Computed values

Sr₂LaInTe₄ [P2/m, No. 10], neutral La(Sr) (site 1 of 2), 32-atom host supercell
functional: HSE06
remark: doubtful
net spin moment of the cell: 0.000 μB
largest spin moment on one atom: 0.000 μB

geikielite (MgTiO₃), Ir(Ti), 1 in every 8 substituted
functional: LDA
net spin moment of the cell: 1 μB
largest spin moment on one atom: 0.438 μB

CaPbF₆ [Fm3̄m, No. 225], In(Pb), 1 in every 4 substituted
functional: PBEsol+D3
net spin moment of the cell: 1 μB
largest spin moment on one atom: 0.107 μB

InBiO4 [Cmmm], N substituting for O (next to 2 Bi and 1 In), 1 in 16
functional: mBJ
net spin moment of the cell: 1 μB
largest spin moment on one atom: 0.686 μB

BaMg2FeH8 [P-3m1], neutral H vacancy (1-fold site), 36-atom cell
functional: r²SCAN+rVV10
net spin moment of the cell: 1 μB
largest spin moment on one atom: 0.418 μB

K₂LiGaAs₂ [Cmce, No. 64], Zn(Ga), 1 in every 4 substituted
functional: LDA
remark: doubtful
net spin moment of the cell: 0.001 μB
largest spin moment on one atom: 0.000 μB

HfSn₄SSe₉, As(Se) (site 2 of 9) in a sheet, 1 in every 18 substituted
functional: r²SCAN+rVV10
remark: doubtful
net spin moment of the cell: 0.333 μB
largest spin moment on one atom: 0.122 μB

Ga₄TeSe₂S [P3m1, No. 156], As(S), 1 in every 4 substituted
functional: rev-vdW-DF2
remark: doubtful
net spin moment of the cell: 0.322 μB
largest spin moment on one atom: 0.031 μB

Al₄PAs₃ [Pmn2₁, No. 31], neutral V(As) (site 3 of 3), 32-atom host supercell
functional: PBEsol
remark: doubtful
net spin moment of the cell: 0.162 μB
largest spin moment on one atom: 0.011 μB

MgMnPd₁₄ [P4/mmm, No. 123], neutral V(Pd) (site 1 of 5), 32-atom host supercell
functional: r²SCAN+rVV10
remark: doubtful
net spin moment of the cell: 14.77 μB

Ba₂SiO₂S₂ [P2₁/m, No. 11], Cl(S) (5-fold site), 1 in every 8 substituted
functional: PBEsol+SOC
net spin moment of the cell: 0.999 μB
largest spin moment on one atom: 0.193 μB
largest orbital moment on one atom, in size: 0.001 μB

Ba₂AgO₆I [R3̄, No. 148], Te(I), 1 in every 4 substituted
functional: PBEsol
remark: doubtful
net spin moment of the cell: 0.265 μB
largest spin moment on one atom: 0.073 μB

Mg₂MoInO₆ [R3, No. 146], Be(Mg) (site 1 of 2), 1 in every 8 substituted
functional: PBE0-1/3
net spin moment of the cell: 4 μB
largest spin moment on one atom: 0.628 μB

Fr4TlF5 [I4], neutral F vacancy (5-fold site), 40-atom cell
functional: PBEsol
net spin moment of the cell: 1 μB
largest spin moment on one atom: 0.175 μB

InGa5S6 [P3m1], Sn substituting for In, 1 in 4
functional: rVV10
remark: doubtful: the moment doesn't fit the electron count, so bands are partly filled on this k-mesh
net spin moment of the cell: 0.684 μB
largest spin moment on one atom: 0.118 μB

GaAl4P2As3 [Imm2], neutral P vacancy (next to 4 Al), 30-atom cell
functional: r²SCAN
net spin moment of the cell: 1.002 μB
largest spin moment on one atom: 0.044 μB

VMnRuCo [F-43m], Cu substituting for Mn, 1 in 8
functional: r²SCAN
remark: doubtful: the cells may be in different spin or electronic states, so their differences needn't come from the stated change
net spin moment of the cell: 34.49 μB

KAgCO₃ [Pcca, No. 54], neutral V(C), 24-atom host supercell
functional: r²SCAN
net spin moment of the cell: 2 μB

sillimanite (Al₂SiO₅) [Pnma, No. 62], Te(Al) (4-fold site), 1 in every 16 substituted
functional: PBEsol
remark: doubtful: the cell isn't fully relaxed
net spin moment of the cell: 1 μB
largest spin moment on one atom: 0.164 μB

8H-SiC, Cd(Si) (site 3 of 4), 3.12% Cd doping
functional: LDA
remark: doubtful: the moment doesn't fit the electron count, so bands are partly filled on this k-mesh
net spin moment of the cell: 0.625 μB
largest spin moment on one atom: 0.081 μB

In₇GaPAs₇ [P1, No. 1], neutral V(In) (site 3 of 7), 32-atom host supercell
functional: MS-PBEl
remark: doubtful: the moment doesn't fit the electron count, so bands are partly filled on this k-mesh
net spin moment of the cell: 0.894 μB
largest spin moment on one atom: 0.196 μB

CdS [R3m], neutral H interstitial, 24-atom cell
functional: OFR2
remark: doubtful: the moment doesn't fit the electron count, so bands are partly filled on this k-mesh
net spin moment of the cell: 0.777 μB
largest spin moment on one atom: 0.145 μB

CrMoF₆ [R3̄, No. 148], Bi(Mo), 1 in every 4 substituted
functional: r²SCAN+rVV10
net spin moment of the cell: 21 μB
largest spin moment on one atom: 2.606 μB

PbVAsO₆ [P312, No. 149], neutral v(O), 27-atom host supercell
functional: LDA+U
net spin moment of the cell: 1.998 μB
largest spin moment on one atom: 0.964 μB